Calculations on H3PO4-induced Si–O scission of Si(NH2)(OH)2-OSiH3 (SiON cluster model) in water (plus 3 explicit H2O, etchant conc. 1 M, proceeding associatively) with r²SCAN-D4/SMD//B3LYP-D4 (remark: this method missed its lab check; probably overstates the barrier, as another protonated group would leave first) yield a Δ‡G at 25 °C (greatest increase from the reactants or any preceding local minimum) of 65.2 kJ mol⁻¹ and a log10 of the pseudo-first-order Eyring rate constant per bond in s⁻¹ at 25 °C and 1 mol/L etchant of 1.4. Calculations on the aqueous cleavage of the Si-Ge bond of SiH(OH)2-GeH3 (a cluster model of SiGe) by F⁻ (3 further explicit waters, etchant at 1 mol/L, associative path) with DLPNO-CCSD(T)/CBS//B3LYP-D4 plus ωB97M-V/SMD solvation (remark: this method missed its lab check; ωB97M-V's barriers for Ge and SiGe are far above those from measured etch rates) yield a Δ‡G at 25 °C (greatest increase from the reactants or any preceding local minimum) of 47.4 kJ mol⁻¹ and a log10 of the pseudo-first-order Eyring rate constant per bond in s⁻¹ at 25 °C and 1 mol/L etchant of 4.5. With ωB97M-V/C-PCM//B3LYP-D4, we obtain for the aqueous cleavage of the W-O bond of WO2(OH)-OWO2OH (a cluster model of WO3) by HF2⁻ with NH4⁺ (3 further explicit waters, etchant at 1 mol/L, its parts already together, a path on which the metal first binds the new group) (remark: this method missed its lab check; the metal has fewer neighbors than in many solids, so may react far more easily than its film; the metal may hold too few waters; ωB97M-V's barriers on metals are below measured ones; forms with a further bridge, which can be much lower, were left out) a Δ‡G at 25 °C (greatest increase from the reactants or any preceding local minimum) of 63.2 kJ mol⁻¹ and a log10 of the pseudo-first-order Eyring rate constant per bond in s⁻¹ at 25 °C and 1 mol/L preassociated etchant of 1.7. With ωB97M-V/SMD//B3LYP-D4, we obtain for the aqueous cleavage of the Ge-O bond of GeH2(GeH3)-OH (a cluster model of germanium) by H2O2 (keeping its O-O bond) (plus 3 explicit H2O, etchant conc. 1 M, proceeding associatively) (remark: this method missed its lab check) a Δ‡G at 25 °C (greatest increase from the reactants or any preceding local minimum) of 98.6 kJ mol⁻¹, a log10 of the pseudo-first-order Eyring rate constant per bond in s⁻¹ at 25 °C and 1 mol/L etchant of -4.5 and an Eyring log(k2/M⁻¹ s⁻¹) per bond at 25 °C and infinite dilution of -4.5. With PBE0-D3(BJ)/SMD//B3LYP-D4, we obtain for the aqueous cleavage of the Si-O bond of Si(CH3)-O at a corner of the cage Si4O6, whose other corners bear H (a cluster model of a low-k organosilicate) by water (helped by H3PO4) (3 further explicit waters, etchant at 1 mol/L, direct path with no adduct) (remark: this method missed its lab check) a Δ‡G at 25 °C (greatest increase from the reactants or any preceding local minimum) of 73.2 kJ mol⁻¹ and a log10 of the pseudo-first-order Eyring rate constant per bond in s⁻¹ at 25 °C and 1 mol/L etchant of 0.0. With ωB97M-V/SMD//B3LYP-D4, we obtain for the aqueous cleavage of the Si-O bond of Si(OH)F2-OH by OH⁻ (plus 3 explicit H2O, etchant conc. 1 M, proceeding associatively) (remark: this method missed its lab check) a Δ‡G at 25 °C (greatest increase from the reactants or any preceding local minimum) of 73.7 kJ mol⁻¹ and a log10 of the pseudo-first-order Eyring rate constant per bond in s⁻¹ at 25 °C and 1 mol/L etchant of -0.1. Calculations on Ge–Ge bond scission by HF2⁻ in water for the germanium model cluster Ge(GeH3)F2–GeH3 (plus 3 explicit H2O, etchant conc. 1 M, proceeding associatively) with PBE0-D3(BJ)/SMD//B3LYP-D4 (remark: this method missed its lab check; the vibrations don't confirm a saddle; B3LYP-D4 and ωB97M-V disagree, so the saddle may be misplaced; ωB97M-V's barriers for Ge and SiGe are far above those from measured etch rates) yield a Δ‡G at 25 °C (greatest increase from the reactants or any preceding local minimum) of 138.9 kJ mol⁻¹ and a log10 of the pseudo-first-order Eyring rate constant per bond in s⁻¹ at 25 °C and 1 mol/L etchant of -11.5. Calculations on the aqueous Ge–Si oxidation reaction between H2SO5 and the GeH2(SiH3)–SiH3 molecular cluster model of SiGe (1 mol dm⁻³ preassociated etchant, 3 further water molecules treated explicitly, oxidation in one elementary step) with PBE0-D3(BJ)/SMD//B3LYP-D4 (remark: this method missed its lab check; ωB97M-V's barriers for Ge and SiGe are far above those from measured etch rates) yield a Δ‡G at 25 °C (greatest increase from the reactants or any preceding local minimum) of 108.9 kJ mol⁻¹ and a log10 of the pseudo-first-order Eyring rate constant per bond in s⁻¹ at 25 °C and 1 mol/L preassociated etchant of -6.3. With ωB97M-V/C-PCM//B3LYP-D4, we obtain for the aqueous cleavage of the Si-Si bond of Si(OH)F2-SiH3 (a cluster model of silicon) by OH⁻ (3 further explicit waters, etchant at 1 mol/L, an alternative to the lowest path found, associative path) (remark: this method missed its lab check) a Δ‡G at 25 °C (greatest increase from the reactants or any preceding local minimum) of 45.7 kJ mol⁻¹. With ωB97M-V/SMD//B3LYP-D4, we obtain for the wet-etch step in which HCl in water breaks the Si-O bond of the SiO2 cluster model Si(OSiH3)3-OH (direct mechanism with no adduct intermediate, 3 additional explicit waters, preformed etchant complex at 1 mol/L) (remark: this method missed its lab check) a Δ‡G at 25 °C (greatest increase from the reactants or any preceding local minimum) of 77.1 kJ mol⁻¹ and a log10 of the pseudo-first-order Eyring rate constant per bond in s⁻¹ at 25 °C and 1 mol/L preassociated etchant of -0.7. Calculations on the aqueous cleavage of the Si-N bond of SiF3-N(SiH3)2 (a cluster model of silicon nitride) by HF with H3PO4 (3 further explicit waters, etchant at 1 mol/L, its parts already together, associative path) with ωB97M-V/SMD//B3LYP-D4 (remark: this method missed its lab check; ωB97M-V's Si-N barriers are far below those from measured etch rates) yield a free energy of activation ΔG_act (25 °C, max. rise from reactants or any prior minimum, even off-path) of 47.8 kJ mol⁻¹ and a log10 of the pseudo-first-order Eyring rate constant per bond in s⁻¹ at 25 °C and 1 mol/L preassociated etchant of 4.4. With LC-ωPBE-D3(BJ)/SMD//B3LYP-D4, we obtain for the aqueous cleavage of the Si-N bond of Si(NHSiH3)(NH2)2-NH2 (a cluster model of silicon nitride) by acid hydrolysis with H3O⁺ (3 further explicit waters, etchant at 1 mol/L, an alternative to the lowest path found, associative path) (remark: this method missed its lab check; ωB97M-V's Si-N barriers are far below those from measured etch rates) a Δ‡G at 25 °C (greatest increase from the reactants or any preceding local minimum) of 37.3 kJ mol⁻¹. With PBE0-D3(BJ)/SMD//B3LYP-D4, we obtain for the aqueous cleavage of the Si-O bond of Si(CH3)3-OSi(OH)3 (a cluster model of a silylated oxide or low-k film) by HF with H3PO4 (direct mechanism with no adduct intermediate, 3 additional explicit waters, preformed etchant complex at 1 mol/L) (remark: this method missed its lab check) a Δ‡G at 25 °C (greatest increase from the reactants or any preceding local minimum) of 94.7 kJ mol⁻¹ and a log10 of the pseudo-first-order Eyring rate constant per bond in s⁻¹ at 25 °C and 1 mol/L preassociated etchant of -3.8. Calculations on the breaking of the Si-N bond of the SiN_x model cluster Si(NHSiH3)2F-NHSiH3 by the H3PO4/H3O⁺ pair in water (3 additional explicit water molecules, 1 M preassociated etchant, alternative associative pathway, not the lowest path found) with ωB97M-V/SMD//B3LYP-D4 (remark: this method missed its lab check; ωB97M-V's Si-N barriers are far below those from measured etch rates) yield a Δ‡G at 25 °C (greatest increase from the reactants or any preceding local minimum) of 39.6 kJ mol⁻¹. With ωB97M-V/C-PCM//B3LYP-D4, we obtain for hydrolytic cleavage of the silicon–germanium bond of the SiGe model compound Si(GeH3)2F-GeH3 by H2O in an aqueous medium (in neat water with 3 additional explicit waters, associative route) (remark: this method missed its lab check; ωB97M-V's barriers for Ge and SiGe are far above those from measured etch rates) a Δ‡G at 25 °C (greatest increase from the reactants or any preceding local minimum) of 94.2 kJ mol⁻¹ and a log10 of the Eyring rate constant per bond (s⁻¹) in pure water at 25 °C of -3.7. With r²SCAN-D4/SMD//B3LYP-D4, we obtain for hydrolytic cleavage of the germanium–silicon bond of the SiGe model compound Ge(OH)3-SiH3 by H2O in an aqueous medium (neat H₂O, 3 added explicit H₂O, direct route other than the lowest-lying one located, no intermediate adduct) (remark: this method missed its lab check; ωB97M-V's barriers for Ge and SiGe are far above those from measured etch rates) a Δ‡G at 25 °C (greatest increase from the reactants or any preceding local minimum) of 161.6 kJ mol⁻¹. Calculations on the aqueous cleavage of the Si-O bond of SiF2-O in the ring SiF2O(SiH2O)2 (a cluster model of strained SiO2) by HF (3 further explicit waters, etchant at 1 mol/L, associative path) with ωB97M-V/C-PCM//B3LYP-D4 (remark: this method missed its lab check) yield a Δ‡G at 25 °C (greatest increase from the reactants or any preceding local minimum) of 49.6 kJ mol⁻¹ and a log10 of the pseudo-first-order Eyring rate constant per bond in s⁻¹ at 25 °C and 1 mol/L etchant of 4.1. Calculations on the aqueous cleavage of the Si-C bond of Si(OH)3-CH2SiH3 (a cluster model of SiC or SiCO) by F⁻ (2 further explicit waters, etchant at 1 mol/L, associative path) with ωB97M-V/SMD//B3LYP-D4 (remark: this method missed its lab check) yield a Δ‡G at 25 °C (greatest increase from the reactants or any preceding local minimum) of 117.2 kJ mol⁻¹, a log10 of the pseudo-first-order Eyring rate constant per bond in s⁻¹ at 25 °C and 1 mol/L etchant of -7.7 and an Eyring log(k2/M⁻¹ s⁻¹) per bond at 25 °C and infinite dilution of -7.7. With ωB97M-V/SMD//B3LYP-D4, we obtain for the aqueous cleavage of the As-O bond of As(OH)2-OAs(OH)2 (a cluster model of the native oxide of a III-V compound of As) by HF (3 additional explicit waters, etchant concentration 1 mol/L, associative mechanism, alternative to the lowest-energy path located) (remark: this method missed its lab check) a Δ‡G at 25 °C (greatest increase from the reactants or any preceding local minimum) of 77.8 kJ mol⁻¹. With ωB97M-V/SMD//B3LYP-D4, we obtain for F⁻-mediated splitting of Si(NH2)3-CH2SiH3 (SiCN model cluster) at its Si–C bond under aqueous conditions (plus 3 explicit H2O, etchant conc. 1 M, proceeding associatively) (remark: this method missed its lab check) a Δ‡G at 25 °C (greatest increase from the reactants or any preceding local minimum) of 144.9 kJ mol⁻¹, a log10 of the pseudo-first-order Eyring rate constant per bond in s⁻¹ at 25 °C and 1 mol/L etchant of -12.6 and an Eyring log(k2/M⁻¹ s⁻¹) per bond at 25 °C and infinite dilution of -12.6. Calculations on the aqueous cleavage of the Si-N bond of Si(OPO(OH)2)(OH)2-NHSiH3 (a cluster model of nitride in phosphoric acid) by OH⁻ (3 additional explicit waters, etchant concentration 1 mol/L, associative mechanism, alternative to the lowest-energy path located) with ωB97M-V/SMD//B3LYP-D4 (remark: this method missed its lab check; ωB97M-V's Si-N barriers are far below those from measured etch rates) yield a Δ‡G at 25 °C (greatest increase from the reactants or any preceding local minimum) of 59.0 kJ mol⁻¹. With ωB97M-V/SMD//B3LYP-D4, we obtain for the reaction of F⁻ with the SiGe oxide cluster model GeF3-OSiH3 that breaks the Ge–O bond in aqueous solution (plus 3 explicit H2O, etchant conc. 1 M, proceeding associatively) (remark: this method missed its lab check) a Δ‡G at 25 °C (greatest increase from the reactants or any preceding local minimum) of 41.2 kJ mol⁻¹ and a log10 of the pseudo-first-order Eyring rate constant per bond in s⁻¹ at 25 °C and 1 mol/L etchant of 5.6. With r²SCAN-D4/SMD//B3LYP-D4, we obtain for the aqueous cleavage of the Zn-O bond of Zn(OH)(H2O)2-OIn(OH)2(H2O) (a cluster model of an oxide of In, Ga, Zn or Sn, such as IGZO or ITO) by HF with H3O⁺ (route starting with metal binding of the new group, in 1 M pre-associated etchant with 3 extra explicit solvent waters) (remark: this method missed its lab check; the metal has fewer neighbors than in many solids, so may react far more easily than its film; the metal may hold too few waters; ωB97M-V's barriers on metals are below measured ones; forms with a further bridge, which can be much lower, were left out) a Δ‡G at 25 °C (greatest increase from the reactants or any preceding local minimum) of 43.5 kJ mol⁻¹ and a log10 of the pseudo-first-order Eyring rate constant per bond in s⁻¹ at 25 °C and 1 mol/L preassociated etchant of 5.2. With LC-ωPBE-D3(BJ)/SMD//B3LYP-D4, we obtain for H3O⁺-assisted cleavage of the Zr–O bond by HF in water for the ZrF3-OZr(OH)3 cluster model of ZrO2 (route starting with metal binding of the new group, in 1 M pre-associated etchant with 3 extra explicit solvent waters) (remark: this method missed its lab check; the metal has fewer neighbors than in many solids, so may react far more easily than its film; the metal may hold too few waters; ωB97M-V's barriers on metals are below measured ones; forms with a further bridge, which can be much lower, were left out) a Δ‡G at 25 °C (greatest increase from the reactants or any preceding local minimum) of 58.0 kJ mol⁻¹ and a log10 of the pseudo-first-order Eyring rate constant per bond in s⁻¹ at 25 °C and 1 mol/L preassociated etchant of 2.6. Calculations on Si–O hydrolysis by H2O(l) in borosilicate glass modeled as the Si(OH)3–OB(OH)2 cluster (in neat water with 3 additional explicit waters, associative route) with ωB97M-V/C-PCM//B3LYP-D4 (remark: this method missed its lab check) yield a Δ‡G at 25 °C (greatest increase from the reactants or any preceding local minimum) of 84.3 kJ mol⁻¹ and a log10 of the Eyring rate constant per bond (s⁻¹) in pure water at 25 °C of -2.0. With PBE0-D3(BJ)/SMD//B3LYP-D4, we obtain for the aqueous oxidation of the Si-Si bond of Si(GeH3)2(OH)-SiH3 (a cluster model of SiGe) by peracetic acid (3 additional explicit water molecules, 1 M etchant, stepwise oxidation, alternative to the lowest pathway found) (remark: this method missed its lab check) a Δ‡G at 25 °C (greatest increase from the reactants or any preceding local minimum) of 78.6 kJ mol⁻¹. Calculations on the aqueous cleavage of the Si-C bond of Si(OH)3-CH2Cl (a cluster model of a low-k film, as made or after a plasma) by water (3 further explicit waters, in pure water, associative path) with ωB97M-V/C-PCM//B3LYP-D4 (remark: this method missed its lab check) yield a Δ‡G at 25 °C (greatest increase from the reactants or any preceding local minimum) of 173.4 kJ mol⁻¹ and a log10 of the Eyring rate constant per bond (s⁻¹) in pure water at 25 °C of -17.6. With ωB97M-V/C-PCM//B3LYP-D4, we obtain for Si–O bond cleavage in Si(OSiH3)2F-OSiH3 (a cluster model of SiO2) by H2F3⁻ in aqueous solution (3 additional explicit waters, etchant concentration 1 mol/L, associative mechanism, alternative to the lowest-energy path located) (remark: this method missed its lab check) a Δ‡G at 25 °C (greatest increase from the reactants or any preceding local minimum) of 58.8 kJ mol⁻¹. With LC-ωPBE-D3(BJ)/SMD//B3LYP-D4, we obtain for Ga–P bond cleavage in GaCl2(H2O)-PH2 (a cluster model of GaP) by OH⁻ in aqueous solution (3 additional explicit water molecules, 1 M etchant, hydrolysis) (remark: this method missed its lab check; the metal has fewer neighbors than in many solids, so may react far more easily than its film; the metal may hold too few waters; ωB97M-V's barriers on metals are below measured ones) a Δ‡G at 25 °C (greatest increase from the reactants or any preceding local minimum) of 112.0 kJ mol⁻¹ and a log10 of the pseudo-first-order Eyring rate constant per bond in s⁻¹ at 25 °C and 1 mol/L etchant of -6.8. With r²SCAN-D4/SMD//B3LYP-D4, we obtain for the aqueous cleavage of the B-N bond of B(OH)2-NHB(NH2)2 (a cluster model of boron nitride) by OH⁻ (plus 3 explicit H2O, etchant conc. 1 M, proceeding associatively) (remark: this method missed its lab check) a Δ‡G at 25 °C (greatest increase from the reactants or any preceding local minimum) of 56.8 kJ mol⁻¹ and a log10 of the pseudo-first-order Eyring rate constant per bond in s⁻¹ at 25 °C and 1 mol/L etchant of 2.8. With PBE0-D3(BJ)/SMD//B3LYP-D4, we obtain for the aqueous oxidation of the Si-Si bond of SiF-Si under the dimer of a nine-atom cage cut from Si(100) and capped with H (a cluster model of silicon) by HO2⁻ (3 further explicit waters, etchant at 1 mol/L, multistep oxidation) (remark: this method missed its lab check) a Δ‡G at 25 °C (greatest increase from the reactants or any preceding local minimum) of 32.8 kJ mol⁻¹ and a log10 of the pseudo-first-order Eyring rate constant per bond in s⁻¹ at 25 °C and 1 mol/L etchant of 7.1. With ωB97M-V/SMD//B3LYP-D4, we obtain for the aqueous oxidation of the Si-Si bond of Si(SiH3)F2-SiH3 (a cluster model of silicon) by peracetic acid with HF (3 further explicit waters, etchant at 1 mol/L, its parts already together, multistep oxidation) (remark: this method missed its lab check) a Δ‡G at 25 °C (greatest increase from the reactants or any preceding local minimum) of 58.0 kJ mol⁻¹ and a log10 of the pseudo-first-order Eyring rate constant per bond in s⁻¹ at 25 °C and 1 mol/L preassociated etchant of 2.6.